First-principles data

compound, case, method, remark, result
amorphous In-Ga-Zn oxide (In:Ga:Zn = 2:1:1), "O atom (bonded to 2 In, 1 Ga and 1 Zn; 2.86 Å from the defect) at interstitial H (charge +1; as a hydroxyl; nearest metals Zn at 2.5 Å, In at 2.6 Å, Zn at 2.7 Å, Ga at 2.9 Å and Zn at 2.9 Å)", LAK on r2SCAN geometries, such values missed their lab check; a learned potential made the glass; includes a lasting rearrangement of the glass, C_Q (e²qQ/h) of ¹⁷O -1.33 MHz
amorphous In-Ga-Zn oxide (In:Ga:Zn = 2:3:1), "O atom (bonded to 1 In and 2 Ga; 2.69 Å from the defect) at an O vacancy holding one H (charge +1; as H on metal; the missing O was bonded to 2 Ga and 1 Zn; nearest metals Ga at 1.7 Å, Zn at 2.2 Å, Ga at 2.2 Å, Zn at 2.8 Å and Ga at 3.2 Å)", HSE06 on r2SCAN geometries, such values missed their lab check; a learned potential made the glass; includes a lasting rearrangement of the glass, C_Q (e²qQ/h) of ¹⁷O 5.67 MHz
amorphous InGaO_x (In/Ga = 1/2), "O atom (bonded to 1 In and 2 Ga at 1.82 to 2.12 Å), quenched structure 8, no defects", HSE06 on r2SCAN geometries, such values missed their lab check; a learned potential made the glass, C_Q (e²qQ/h) of ¹⁷O 5.31 MHz
amorphous Ga-Zn oxide (Ga:Zn = 2:1), "O atom (bonded to 2 Ga and 1 Zn; 3.62 Å from the defect) at an O vacancy holding one H (charge -1; as H on metal; the missing O was bonded to 2 Ga and 1 Zn; nearest metals Ga at 1.7 Å, Zn at 2.0 Å, Ga at 2.5 Å, Zn at 3.0 Å and Ga at 3.1 Å)", LAK on r2SCAN geometries, such values missed their lab check; a learned potential made the glass; metals trap two of the electrons, C_Q (e²qQ/h) of ¹⁷O 5.97 MHz
"amorphous mixed oxide of indium, gallium and zinc in the atomic proportions 3:1:1", "O atom (bonded to 2 In and 1 Ga; 1.89 Å from the defect) at interstitial H (charge -1; as a hydroxyl; nearest metals Zn at 2.4 Å, In at 2.6 Å, Ga at 2.6 Å, In at 2.7 Å and In at 2.9 Å)", HSE06 on r2SCAN geometries, "such values missed their lab check; a learned potential made the glass; metals trap two of the electrons, and in HSE06 such forms are almost never as stable as charge +1; includes a lasting rearrangement of the glass", C_Q (e²qQ/h) of ¹⁷O 5.78 MHz
"amorphous mixed oxide of indium, gallium and zinc in the atomic proportions 1:1:2", "O atom (bonded to 3 In and 1 Zn; 3.07 Å from the defect) at interstitial H (charge -1; as H on metal; nearest metals Zn at 1.7 Å, Ga at 1.7 Å, Zn at 2.6 Å, Ga at 3.2 Å and In at 3.3 Å)", DFT-r2SCAN, such values missed their lab check; a learned potential made the glass; usually not the lowest form at this charge; includes a lasting rearrangement of the glass, C_Q (e²qQ/h) of ¹⁷O -2.11 MHz; η (EFG) 0.55
amorphous GaZnO_x (Ga/Zn = 1/1), "O atom (bonded to 1 Ga and 2 Zn at 1.82 to 1.92 Å), quenched structure 5, no defects", HSE06 on r2SCAN geometries, such values missed their lab check; a learned potential made the glass, C_Q (e²qQ/h) of ¹⁷O 5.43 MHz
amorphous InGaO_x (In/Ga = 1/5), "O atom (bonded to 3 Ga; 1.93 Å from the defect) at an O vacancy (charge +2; the missing O was bonded to 3 Ga; nearest metals Ga at 2.2 Å, Ga at 2.6 Å, Ga at 2.9 Å, Ga at 3.1 Å and Ga at 3.1 Å)", DFT-r2SCAN, such values missed their lab check; a learned potential made the glass, C_Q (e²qQ/h) of ¹⁷O 5.40 MHz; η (EFG) 0.23
amorphous In2O3, "O atom (bonded to 3 In; 3.36 Å from the defect) at an O vacancy holding two H (charge +2; as one H on metal and a hydroxyl; the missing O was bonded to 3 In; nearest metals In at 2.2 Å, In at 2.3 Å, In at 2.4 Å, In at 3.2 Å and In at 3.2 Å)", HSE06 on r2SCAN geometries, such values missed their lab check; a learned potential made the glass, C_Q (e²qQ/h) of ¹⁷O 4.77 MHz
"amorphous mixed oxide of indium, gallium and zinc in the atomic proportions 1:2:1", "O atom (bonded to 1 In and 2 Ga at 1.81 to 2.13 Å), quenched structure 7, no defects", HSE06 on r2SCAN geometries, such values missed their lab check; a learned potential made the glass, C_Q (e²qQ/h) of ¹⁷O 6.05 MHz
amorphous InZnO_x (In/Zn = 1/2), "O atom (bonded to 4 Zn at 1.92 to 2.14 Å), quenched structure 7, no defects", DFT-r2SCAN, "such values missed their lab check; a learned potential made the glass; the sign means little, as η is near 1", C_Q (e²qQ/h) of ¹⁷O 2.29 MHz; η (EFG) 1
amorphous Ga2O3, "O atom (bonded to 3 Ga at 1.84 to 1.91 Å), defect-free, quenched sample 7", DFT-r2SCAN, such values missed their lab check; a learned potential made the glass, C_Q (e²qQ/h) of ¹⁷O 5.27 MHz; η (EFG) 0.23
"amorphous mixed oxide of indium, gallium and zinc in the atomic proportions 3:1:2", "O atom (bonded to 1 In, 1 Ga and 1 Zn; 3.23 Å from the defect) at interstitial H (charge -1; as a hydroxyl; nearest metals Ga at 2.4 Å, Ga at 2.5 Å, In at 2.6 Å, In at 2.7 Å and Zn at 3.2 Å)", LAK on r2SCAN geometries, "such values missed their lab check; a learned potential made the glass; it may ionize in a larger cell; metals trap two of the electrons, and in HSE06 such forms are almost never as stable as charge +1", C_Q (e²qQ/h) of ¹⁷O 4.88 MHz
amorphous InGaO_x (In/Ga = 2/1), "O atom (bonded to 1 In and 2 Ga; 3.92 Å from the defect) at interstitial H (charge +1; as a hydroxyl; nearest metals In at 2.4 Å, In at 2.4 Å, In at 3.0 Å, Ga at 3.1 Å and Ga at 3.1 Å)", LAK on r2SCAN geometries, such values missed their lab check; a learned potential made the glass, C_Q (e²qQ/h) of ¹⁷O 3.95 MHz
amorphous InZnO_x (In/Zn = 1/5), "O atom (bonded to 1 In and 3 Zn; 2.97 Å from the defect) at an O vacancy with one H 4.0 Å away (charge -1; as H on metal; the missing O was bonded to 4 Zn; the metals nearest to the vacant site are In at 1.9 Å, Zn at 2.0 Å, Zn at 2.0 Å, Zn at 2.0 Å and In at 3.2 Å)", LAK on r2SCAN geometries, "such values missed their lab check; a learned potential made the glass; it may ionize in a larger cell; metals trap two of the electrons, and in HSE06 such forms are almost never as stable as charge +1", C_Q (e²qQ/h) of ¹⁷O -2.94 MHz
"amorphous mixed oxide of indium, gallium and zinc in the atomic proportions 3:2:1", "O atom (bonded to 2 In and 1 Ga; 3.57 Å from the defect) at an O vacancy holding one H (charge +1; as H on metal; the missing O was bonded to 3 In; nearest metals In at 2.0 Å, In at 2.5 Å, In at 3.2 Å, In at 3.3 Å and Ga at 3.5 Å)", DFT-r2SCAN, such values missed their lab check; a learned potential made the glass, C_Q (e²qQ/h) of ¹⁷O 3.93 MHz; η (EFG) 0.52
amorphous InGaO_x (In/Ga = 3/1), "O atom (of a hydroxyl; neighbours Ga at 2.00 Å (which has 6 O), In at 2.14 Å (6 O); H at 0.979 Å; 0.98 Å from the defect) at interstitial H (charge +1; as a hydroxyl; nearest metals Ga at 2.5 Å, In at 2.5 Å, Ga at 2.7 Å, In at 2.7 Å and Ga at 3.0 Å)", LAK on r2SCAN geometries, "such values missed their lab check; a learned potential made the glass; includes a lasting rearrangement of the glass; the sign means little, as η is near 1", C_Q (e²qQ/h) of ¹⁷O 5.51 MHz; η (EFG) 0.93
non-crystalline InGaZnO4 formed by cooling at 270 kelvin per picosecond, "O atom (bonded to 1 In, 1 Ga and 1 Zn; 2.46 Å from the defect) at an O vacancy with one H 2.3 Å away (charge -1; as H on metal; the missing O was bonded to 2 In and 2 Zn; the metals nearest to the vacant site are Zn at 1.6 Å, In at 1.8 Å, Zn at 1.9 Å, In at 2.3 Å and Ga at 3.4 Å)", DFT-r2SCAN, "such values missed their lab check; a learned potential made the glass; it may ionize in a larger cell; metals trap two of the electrons, and in HSE06 such forms are almost never as stable as charge +1; the sign means little, as η is near 1", C_Q (e²qQ/h) of ¹⁷O 3.47 MHz; η (EFG) 0.98
amorphous InZnO_x (In/Zn = 2/1), "O atom (bonded to 4 Zn; 2.56 Å from the defect) at an O vacancy holding two H (charge +2; as one H on metal and a hydroxyl; the missing O was bonded to 2 In and 2 Zn; nearest metals Zn at 2.2 Å, In at 2.2 Å, Zn at 2.3 Å, In at 2.6 Å and In at 2.9 Å)", LAK on r2SCAN geometries, such values missed their lab check; a learned potential made the glass; includes a lasting rearrangement of the glass, C_Q (e²qQ/h) of ¹⁷O -0.63 MHz
"amorphous mixed oxide of indium, gallium and zinc in the atomic proportions 2:1:3", "O atom (bonded to 4 Zn; 3.16 Å from the defect) at an O vacancy (charge 0; the missing O was bonded to 1 In and 3 Zn; nearest metals In at 1.4 Å, Zn at 1.9 Å, Zn at 2.0 Å, Zn at 2.2 Å and Zn at 3.2 Å)", LAK on r2SCAN geometries, such values missed their lab check; a learned potential made the glass, C_Q (e²qQ/h) of ¹⁷O 2.13 MHz
amorphous In-Ga-Zn oxide (In:Ga:Zn = 1:4:1), "O atom (bonded to 2 In, 1 Ga and 1 Zn; 3.54 Å from the defect) at an O vacancy (charge +2; the missing O was bonded to 3 Ga; nearest metals Ga at 2.4 Å, Ga at 2.7 Å, Ga at 2.9 Å, Ga at 3.3 Å and Ga at 3.5 Å)", DFT-r2SCAN, "such values missed their lab check; a learned potential made the glass; the sign means little, as η is near 1", C_Q (e²qQ/h) of ¹⁷O -2.11 MHz; η (EFG) 0.90
"amorphous mixed oxide of indium, gallium and zinc in the atomic proportions 2:1:2", "O atom (bonded to 4 In at 2.12 to 2.53 Å), quenched structure 7, no defects", HSE06 on r2SCAN geometries, such values missed their lab check; a learned potential made the glass, C_Q (e²qQ/h) of ¹⁷O -3.87 MHz
amorphous InZnO_x (In/Zn = 1/3), "O atom (bonded to 4 Zn; 3.50 Å from the defect) at interstitial H (charge +1; as a hydroxyl; nearest metals Zn at 2.4 Å, Zn at 2.5 Å, Zn at 2.7 Å, In at 2.8 Å and Zn at 3.0 Å)", HSE06 on r2SCAN geometries, such values missed their lab check; a learned potential made the glass, C_Q (e²qQ/h) of ¹⁷O 3.03 MHz
amorphous In-Zn oxide (In:Zn = 1:1), "O atom (bonded to 2 In and 2 Zn at 1.96 to 2.19 Å), defect-free, quenched sample 7", DFT-r2SCAN, such values missed their lab check; a learned potential made the glass, C_Q (e²qQ/h) of ¹⁷O -2.42 MHz; η (EFG) 0.41
amorphous InGaO_x (In/Ga = 1/1), "O atom (bonded to 2 In and 1 Ga; 2.69 Å from the defect) at an O vacancy holding one H (charge -1; as H on metal; the missing O was bonded to 2 In and 2 Ga; nearest metals Ga at 1.9 Å, In at 2.1 Å, In at 2.2 Å, Ga at 2.3 Å and Ga at 3.6 Å)", DFT-r2SCAN, "such values missed their lab check; a learned potential made the glass; metals trap two of the electrons, and in HSE06 such forms are almost never as stable as charge +1; the sign means little, as η is near 1", C_Q (e²qQ/h) of ¹⁷O 3.65 MHz; η (EFG) 0.91
"amorphous mixed oxide of indium, gallium and zinc in the atomic proportions 1:1:4", "O atom (bonded to 1 In and 3 Zn; 3.26 Å from the defect) at an O vacancy holding one H (charge +1; as H on metal; the missing O was bonded to 1 Ga and 2 Zn; nearest metals Ga at 1.8 Å, Zn at 2.1 Å, Zn at 2.8 Å, Zn at 3.2 Å and Zn at 3.3 Å)", DFT-r2SCAN, such values missed their lab check; a learned potential made the glass, C_Q (e²qQ/h) of ¹⁷O 3.73 MHz; η (EFG) 0.79
amorphous In-Ga-Zn oxide (In:Ga:Zn = 5:1:6), "O atom (bonded to 2 In and 2 Zn; 3.02 Å from the defect) at interstitial H (charge -1; as H on metal; nearest metals Zn at 1.7 Å, In at 1.9 Å, Zn at 2.2 Å, Zn at 3.3 Å and Zn at 3.3 Å)", LAK on r2SCAN geometries, such values missed their lab check; a learned potential made the glass; usually not the lowest form at this charge, C_Q (e²qQ/h) of ¹⁷O -1.56 MHz
amorphous GaZnO_x (Ga/Zn = 1/2), "O atom (bonded to 4 Zn; 3.38 Å from the defect) at interstitial H (charge -1; as a hydroxyl; nearest metals Zn at 2.4 Å, Zn at 2.6 Å, Zn at 2.6 Å, Zn at 2.6 Å and Zn at 2.7 Å)", DFT-r2SCAN, "such values missed their lab check; a learned potential made the glass; metals trap two of the electrons, and in HSE06 such forms are almost never as stable as charge +1; includes a lasting rearrangement of the glass", C_Q (e²qQ/h) of ¹⁷O 1.09 MHz; η (EFG) 0.87
"amorphous mixed oxide of indium, gallium and zinc in the atomic proportions 10:1:1", "O atom (bonded to 4 In; to 3 In without the defect; 3.57 Å from the defect) at an O vacancy holding one H (charge -1; as H on metal; the missing O was bonded to 2 In and 1 Ga; nearest metals In at 1.6 Å, In at 2.1 Å, Ga at 2.4 Å, Zn at 3.6 Å and In at 3.9 Å)", DFT-r2SCAN, "such values missed their lab check; a learned potential made the glass; it may ionize in a larger cell; metals trap two of the electrons, and in HSE06 such forms are almost never as stable as charge +1", C_Q (e²qQ/h) of ¹⁷O 2.43 MHz; η (EFG) 0.49
"amorphous mixed oxide of indium, gallium and zinc in the atomic proportions 5:1:3", "O atom (bonded to 1 Ga and 3 Zn; 2.62 Å from the defect) at interstitial H (charge +1; as a hydroxyl; nearest metals Zn at 2.4 Å, Ga at 2.4 Å, In at 2.4 Å, In at 2.5 Å and Zn at 2.6 Å)", LAK on r2SCAN geometries, "such values missed their lab check; a learned potential made the glass; the sign means little, as η is near 1", C_Q (e²qQ/h) of ¹⁷O 2.69 MHz
amorphous GaZnO_x (Ga/Zn = 1/5), "O atom (of a hydroxyl; neighbours Zn at 2.01 Å (which has 4 O), Zn at 2.03 Å (4 O), Zn at 2.07 Å (4 O); H at 0.968 Å; 0.97 Å from the defect) at interstitial H (charge +1; as a hydroxyl; nearest metals Zn at 2.3 Å, Zn at 2.5 Å, Zn at 2.5 Å, Zn at 2.6 Å and Zn at 2.7 Å)", HSE06 on r2SCAN geometries, such values missed their lab check; a learned potential made the glass, C_Q (e²qQ/h) of ¹⁷O -6.27 MHz; η (EFG) 0.12
amorphous GaZnO_x (Ga/Zn = 5/1), "O atom (bonded to 2 Ga and 1 Zn at 1.85 to 2.05 Å), quenched structure 6, no defects", HSE06 on r2SCAN geometries, such values missed their lab check; a learned potential made the glass, C_Q (e²qQ/h) of ¹⁷O 5.23 MHz